First-principles data

| crystal | symmetry | case | theory | result |
|---|---|---|---|---|
| 1T-TaSe2 | P-3m1, trigonal | [1-100] axis strained uniaxially by -1% | DFT-LDA | average DOS within approximately ±0.2 eV of the Fermi level 0.464 states/eV per atom; average Fermi velocity 6.060 10⁵ m/s; energy difference ΔE with respect to the unstrained lattice 0.992 meV/atom; uniaxial normal stress (compression negative) -1.490 GPa |
| Ag4CaP2 | R-3m | - | r2SCAN meta-GGA | average DOS within approximately ±0.2 eV of the Fermi level 0.074 states/eV per atom |
| rhombohedral ordered Ba0.5Sr0.5F | R-3m, rhombohedral | - | GGA-PBEsol | average DOS within approximately ±0.2 eV of the Fermi level 0.297 states/eV per atom; average Fermi velocity 2.510 10⁵ m/s; polycrystalline shear modulus in the Voigt-Reuss-Hill approximation 16.22 GPa; Young's modulus (Voigt–Reuss–Hill average) 42.52 GPa; second-order elastic constant C11 60.86 GPa; second-order elastic constant C12 27.84 GPa |
| orthorhombic Mo2WTiSi4 (molybdenum tungsten titanium silicide) | Pmm2, orthorhombic | - | rVV10 | average DOS within approximately ±0.2 eV of the Fermi level 0.484 states/eV per atom |
| hexagonal Ru3Rh intermetallic | P6_3/mmc, hexagonal | - | r2SCAN meta-GGA | average DOS within approximately ±0.2 eV of the Fermi level 0.850 states/eV per atom |
| SrCo2Ge2 | I4/mmm | - | WC | average DOS within approximately ±0.2 eV of the Fermi level 0.466 states/eV per atom |
| tetragonal Ir2CuAl intermetallic | P4mm, tetragonal | - | DFT-LDA | average DOS within approximately ±0.2 eV of the Fermi level 0.729 states/eV per atom; average Fermi velocity 3.686 10⁵ m/s |
| tetragonal CaRuNiGa2 intermetallic | I-4m2, tetragonal | - | r2SCAN+rVV10 | average DOS within approximately ±0.2 eV of the Fermi level 0.283 states/eV per atom |
| 1T-GeTe2 | P-3m1, trigonal | - | DFT-LDA | average DOS within approximately ±0.2 eV of the Fermi level 0.536 states/eV per atom; average Fermi velocity 11.07 10⁵ m/s |
| orthorhombic ordered YSb0.2P0.8 | Immm, orthorhombic | sheared by +6.75% between the [010] and [001] axes | rev-vdW-DF2 | average DOS within approximately ±0.2 eV of the Fermi level 0.137 states/eV per atom |
| tetragonal CaAgAs (calcium silver arsenide) | I4/mmm, tetragonal | - | r2SCAN meta-GGA | average DOS within approximately ±0.2 eV of the Fermi level 0.381 states/eV per atom |
| IrAg7 | Fm-3m | +3% biaxial strain in the (001) plane, other dimensions held | r2SCAN meta-GGA | average DOS within approximately ±0.2 eV of the Fermi level 0.362 states/eV per atom; energy difference ΔE with respect to the unstrained lattice 22.33 meV/atom; mean in-plane stress σ_∥ (positive = tensile) 6.577 GPa |
| Ag5InSb | P4/mmm | - | BEEF-vdW | average DOS within approximately ±0.2 eV of the Fermi level 0.343 states/eV per atom |
| W2RuPt | Cmmm | - | rSCAN | average DOS within approximately ±0.2 eV of the Fermi level 0.534 states/eV per atom; average Fermi velocity 5.749 10⁵ m/s |
| hexagonal SrIn2Ag3 intermetallic | P6/mmm, hexagonal | - | HSE06 hybrid DFT | average DOS within approximately ±0.2 eV of the Fermi level 0.425 states/eV per atom |
| tetragonal Sc2Au2CuZnAl2 | P-4m2, tetragonal | - | r2SCAN+SOC | average DOS within approximately ±0.2 eV of the Fermi level 0.217 states/eV per atom |
| orthorhombic NbW2MoB4 (niobium tungsten molybdenum boride) | Amm2, orthorhombic | - | MS-PBEl | average DOS within approximately ±0.2 eV of the Fermi level 0.347 states/eV per atom |
| tetragonal Pb2Fe2OS2F2 | I4/mmm, tetragonal | under 4 GPa pressure | r2SCAN+rVV10 | average DOS within approximately ±0.2 eV of the Fermi level 0.226 states/eV per atom; spin polarisation of the electronic states near the Fermi level -99.17 %; maximum local spin moment 3.518 μB |
| La4SnSe3 | I4/mmm | +1.6% uniaxial strain along [100] | GGA-PBEsol | average DOS within approximately ±0.2 eV of the Fermi level 0.461 states/eV per atom; energy difference ΔE with respect to the unstrained lattice 3.587 meV/atom; uniaxial normal stress (compression negative) 2.370 GPa |
| NbW2Au3 | P4/mmm | on the lattice of NbW2Ir3 | r2SCAN meta-GGA | average DOS within approximately ±0.2 eV of the Fermi level 0.876 states/eV per atom; directionally averaged bare plasma frequency 6.534 eV; ω_p (basal plane) 7.180 eV; ρ_0λ averaged over transport directions 6.665 10⁻¹⁶ Ω m²; ρλ perpendicular to the c-axis 5.164 10⁻¹⁶ Ω m² |
| CrB-type TaB | - | +1.6% (001) biaxial strain | TM | average DOS within approximately ±0.2 eV of the Fermi level 0.226 states/eV per atom; average Fermi velocity 6.330 10⁵ m/s; energy difference ΔE with respect to the unstrained lattice 10.59 meV/atom; mean in-plane stress σ_∥ (positive = tensile) 9.317 GPa |
| tetragonal NbAl3 intermetallic | P4/mmm, tetragonal | - | BEEF-vdW | average DOS within approximately ±0.2 eV of the Fermi level 0.446 states/eV per atom; average Fermi velocity 5.774 10⁵ m/s |
| L11 PtCu | R-3m, rhombohedral | +4.5% (11-20) biaxial strain, out-of-plane dimension fixed | SCAN | average DOS within approximately ±0.2 eV of the Fermi level 0.446 states/eV per atom; average Fermi velocity 7.348 10⁵ m/s |
| tetragonal ZnSiBi2 | I-42d, tetragonal | - | r2SCAN meta-GGA | average DOS within approximately ±0.2 eV of the Fermi level 0.021 states/eV per atom |